| Formula | Symmetry | System | Theory | net magnetic moment μ [μB per atom] |
|---|---|---|---|---|
| AuFe | R-3m, #166 | antiferromagnetic order between adjacent (0001) planes | r²SCAN | 0.0 |
| MnSeO5 | C2/c, #15 | - | PBEsol | 0.4 |
| CrTe5 | Cmcm, #63 | - | rev-vdW-DF2 | 0.3 |
| Ir2FeHf3 | P4/mmm, #123 | - | MS0 | 0.1 |
| AgNi4Pd | F-43m, #216 | in the PdCu4Ag lattice | PBEsol | 0.0 |
| Ni6FeW | P4/mmm, #123 | - | r²SCAN | 0.7 |
| Ta5Mn4Co | P4/mmm | at 16 GPa | TPSS | 0.2 |
| Ni2CoFe | I4/mmm, #139 | ε_biax = -2.4% in the (001) plane | optPBE-vdW | 1.4 |
| Fe3CrTe4 | P-43m, #215 | ε_biax = -2% in the (001) plane | LDA | 0.9 |
| Fe3CoNi2 | C2/m | on the lattice of Fe3CoPd2 | PBEsol | 1.8 |
| Pd3Pt3Fe | Cm, #8 | - | HSE06 | 0.8 |
| Pt2Ni3Co5 | Amm2, #38 | under +4.5% shear between [010] and [001] | r²SCAN | 1.3 |